First-principles data

* TaIrCoNi in I-4m2: r2SCAN lowest optical-branch frequency at the BZ center (negative for an imaginary mode) 135.2 1/cm
* cobalt hexafluorozirconate in #148, external pressure of 3 GPa: SevenNet-0 (machine-learned potential) lowest optical-branch frequency at the BZ center (negative for an imaginary mode) 99.95 1/cm
* Ca<sub>6</sub>PtAg in #38, +0.75% [010] uniaxial strain: PET-OMAD-S (machine-learned potential) lowest optical-branch frequency at the BZ center (negative for an imaginary mode) 54.67 1/cm
* Fr<sub>2</sub>NaInF<sub>6</sub> in #225: LDA+SOC lowest optical-branch frequency at the BZ center (negative for an imaginary mode) 62.40 1/cm
* GaAl<sub>3</sub>As<sub>2</sub>PSb in #8: r2SCAN lowest optical-branch frequency at the BZ center (negative for an imaginary mode) 85.47 1/cm
* ZrRuRhGa in #216: PET-OMat-S (machine-learned potential) lowest optical-branch frequency at the BZ center (negative for an imaginary mode) 172.6 1/cm
* AlB<sub>3</sub>As<sub>4</sub> in #160, external pressure of 20 GPa: GFN1-xTB (tight binding) lowest optical-branch frequency at the BZ center (negative for an imaginary mode) -70.35 1/cm
* BaNiBiO<sub>6</sub> in #149: MACE-MPA-0 (machine-learned potential) lowest optical-branch frequency at the BZ center (negative for an imaginary mode) 77.96 1/cm
* InBrI2 in P-1: LDA lowest optical-branch frequency at the BZ center (negative for an imaginary mode) 27.74 1/cm
* Sc<sub>4</sub>Au<sub>3</sub>In in #166, ε<sub>biax</sub> = +2% in the (10-10) plane, all other strains zero: PBEsol lowest optical-branch frequency at the BZ center (negative for an imaginary mode) 11.16 1/cm
* spinel cadmium indate, +1.2% biaxial strain parallel to (111): MACE-MPA-0 (machine-learned potential) lowest optical-branch frequency at the BZ center (negative for an imaginary mode) 77.58 1/cm
* Ga<sub>3</sub>AlP<sub>2</sub>Sb<sub>2</sub> in #25: PBEsol lowest optical-branch frequency at the BZ center (negative for an imaginary mode) 50.56 1/cm
* MnPd<sub>2</sub>Ga in #225: optPBE-vdW lowest optical-branch frequency at the BZ center (negative for an imaginary mode) 115.2 1/cm
* RbAlSbH in #156: SevenNet-0+D3(BJ) (machine-learned potential) lowest optical-branch frequency at the BZ center (negative for an imaginary mode) 61.13 1/cm
* Sc<sub>2</sub>NiGa<sub>3</sub> in #156: PBEsol lowest optical-branch frequency at the BZ center (negative for an imaginary mode) 120.9 1/cm
* Ga<sub>2</sub>AlPAs<sub>2</sub> in #119, +0.8% biaxial strain parallel to (001): PBEsol lowest optical-branch frequency at the BZ center (negative for an imaginary mode) 79.79 1/cm, Tr(κ<sub>L</sub>)/3 at 300 K 35.44 W m-1 K-1, κ<sub>L</sub> (⊥ c, 300 K) 39.58 W m-1 K-1, direction-averaged lattice contribution to the thermal conductivity at 300 K with every element isotopically pure 36.23 W m-1 K-1
* ZnGa<sub>2</sub>SiN<sub>4</sub> in #121: r2SCAN+D3(BJ) lowest optical-branch frequency at the BZ center (negative for an imaginary mode) 188.3 1/cm, average ε<sub>∞</sub> 5.094, direction-averaged n(0) 2.257, n<sub>e</sub> − n<sub>o</sub> -0.013
* Pb<sub>4</sub>ZnS<sub>3</sub>Se<sub>2</sub> in #107: PBEsol lowest optical-branch frequency at the BZ center (negative for an imaginary mode) -108.4 1/cm
* Ti<sub>2</sub>AgB<sub>2</sub> in #65: PET-OMAD-S (machine-learned potential) lowest optical-branch frequency at the BZ center (negative for an imaginary mode) 146.2 1/cm
* NbSi<sub>5</sub>C<sub>6</sub> in #156: r2SCAN lowest optical-branch frequency at the BZ center (negative for an imaginary mode) 39.97 1/cm
* Sc<sub>2</sub>PdRh in #123: PBEsol lowest optical-branch frequency at the BZ center (negative for an imaginary mode) 100.5 1/cm, phonon contribution to the basal-plane electrical resistivity at 300 K 11.41 micro-ohm cm, ρ<sub>c</sub> (phonon-limited, 300 K) 6.501 micro-ohm cm, λ<sub>e</sub>-ph 0.217, electronic mean free path ℓ at 300 K 12.50 nm
* BaLaCuSe<sub>3</sub> in #63, in the BaYCuSe<sub>3</sub> lattice: r2SCAN lowest optical-branch frequency at the BZ center (negative for an imaginary mode) 44.13 1/cm
* Rh2MgIn in P4/mmm: PBEsol lowest optical-branch frequency at the BZ center (negative for an imaginary mode) 138.6 1/cm
* SrH<sub>4</sub>O<sub>2</sub>BrCl in #8: MACE-MPA-0 (machine-learned potential) (remark: doubtful: it relaxed to a cell whose proportions differ from the given one's by over 8%) lowest optical-branch frequency at the BZ center (negative for an imaginary mode) 34.86 1/cm